| formula | space group | lab value | theory | computed band gap Eg [eV] |
|---|---|---|---|---|
| Na2Pb2O3 | I213 | - | HSE06 hybrid DFT | 1.73 |
| dipotassium carbonate | P63/mmc | - | DFT (PBE) | 3.29 |
| Y2ZnSe4 | Fd-3m | - | HSE06 hybrid DFT | 1.08 |
| Ta2Al3C4 | P63/mmc | - | DFT (PBE) | 0.00 |
| SrCdGeSe4 | Ama2 | band gap 1.9 eV (orthorhombic) | HSE06 hybrid DFT | 2.41 |
| BaSe11O23 | Pm | - | HSE06 hybrid DFT | 4.47 |
| Rb2TiTeO6 | R3 | - | r2SCANh | 3.70 |
| diindium tritelluride | C2/m | In2Te3 (α, F-43m): band gap 1.12 eV (300 K, electrical) | r2SCAN+rVV10 | 0.65 |